AlGa4BP6 (No. 156) by GGA-PBEsol (remark: doubtful) -> mean high-frequency relative permittivity 10.35, average lattice thermal conductivity at room temperature 17.79 W m⁻¹ K⁻¹, κ_lat ⊥ c at room temperature 19.72 W m⁻¹ K⁻¹, lattice thermal conductivity in the c direction at room temperature 13.91 W m⁻¹ K⁻¹, average lattice thermal conductivity of the isotopically pure crystal at room temperature 18.26 W m⁻¹ K⁻¹, zero-frequency electronic refractive index (directional average) 3.217
Cd2SrBaO2S2 (No. 156) by LDA+U -> mean high-frequency relative permittivity 5.155, zero-frequency electronic refractive index (directional average) 2.271, optical anisotropy Δn (ne − no) -0.198
Ti2SiGeO8 (I-4m2), on the lattice of Sn2SiGeO8 by GGA-PBEsol -> mean high-frequency relative permittivity 6.387, zero-frequency electronic refractive index (directional average) 2.527, optical anisotropy Δn (ne − no) 0.042
YAgSSe (Cmm2), +1.5% uniaxial strain along [010] by r²SCAN (remark: doubtful) -> mean high-frequency relative permittivity 7.462, zero-frequency electronic refractive index (directional average) 2.732
Ba4As2HBr (No. 166) by GGA-PBEsol (remark: doubtful) -> mean high-frequency relative permittivity 7.179, zero-frequency electronic refractive index (directional average) 2.679
Zn2GeSiN4 (No. 6) by GGA-PBEsol (remark: doubtful) -> mean high-frequency relative permittivity 6.398, zero-frequency electronic refractive index (directional average) 2.530
K2SbO3F (No. 107) by HLE16 -> mean high-frequency relative permittivity 2.950, zero-frequency electronic refractive index (directional average) 1.717
KRbRuS2Cl4 (I-4m2) by r2SCAN+D3(BJ) (remark: doubtful) -> mean high-frequency relative permittivity 6.916, zero-frequency electronic refractive index (directional average) 2.630
KCsGe2F6 (No. 6) by GGA-PBEsol -> mean high-frequency relative permittivity 2.499, zero-frequency electronic refractive index (directional average) 1.581
Na2SrBiF (P4/mmm) by AK13 -> mean high-frequency relative permittivity 6.452, zero-frequency electronic refractive index (directional average) 2.540
AuKCsSb (No. 11) by GGA-PBEsol (remark: doubtful) -> mean high-frequency relative permittivity 7.761, zero-frequency electronic refractive index (directional average) 2.786
RhLiAgNaH6 (No. 156) by r²SCAN -> mean high-frequency relative permittivity 3.701, zero-frequency electronic refractive index (directional average) 1.924, optical anisotropy Δn (ne − no) -0.301
Sn2OFBr (Cmme) by GGA-PBEsol -> mean high-frequency relative permittivity 6.458, zero-frequency electronic refractive index (directional average) 2.541
PbSrBa2Te3S (No. 6) by GGA-PBEsol -> mean high-frequency relative permittivity 7.565, zero-frequency electronic refractive index (directional average) 2.751
InKRb2I2Br2 (No. 10) by GGA-PBEsol -> mean high-frequency relative permittivity 3.432, zero-frequency electronic refractive index (directional average) 1.853
dimagnesium silicate (Mg2SiO4) (No. 164) by LDA -> mean high-frequency relative permittivity 2.831, zero-frequency electronic refractive index (directional average) 1.683, optical anisotropy Δn (ne − no) 0.023; vs lab value: Mg2SiO4 (forsterite, Pnma): size of the birefringence = 0.035 (at 589 nm); Mg2SiO4 (olivine): refractive index = 1.651 (at 589 nm, mean index)
LiYO2 (No. 194) by LDA+U -> mean high-frequency relative permittivity 3.481, zero-frequency electronic refractive index (directional average) 1.866, optical anisotropy Δn (ne − no) -0.239
Ga3AlBa2O8 (No. 1) by r²SCAN -> mean high-frequency relative permittivity 3.110, zero-frequency electronic refractive index (directional average) 1.764
HgLi2SiS3Te (No. 8) by GGA-PBEsol (remark: doubtful) -> mean high-frequency relative permittivity 6.619, zero-frequency electronic refractive index (directional average) 2.573
KAuF6 (R-3) by LDA -> mean high-frequency relative permittivity 2.661, zero-frequency electronic refractive index (directional average) 1.631, optical anisotropy Δn (ne − no) 0.044
Cs3BS2O (No. 6) by r²SCAN -> mean high-frequency relative permittivity 2.251, zero-frequency electronic refractive index (directional average) 1.500
SnHfSiGeO7 (P1) by GGA-PBEsol -> mean high-frequency relative permittivity 4.314, zero-frequency electronic refractive index (directional average) 2.077
PbIn2I6 (No. 146) by GGA-PBEsol (remark: doubtful) -> mean high-frequency relative permittivity 6.520, zero-frequency electronic refractive index (directional average) 2.554
MgHgZn3Se5 (R3m), on the lattice of MgHgZn3S5 by GGA-PBEsol (remark: doubtful) -> mean high-frequency relative permittivity 7.579, zero-frequency electronic refractive index (directional average) 2.753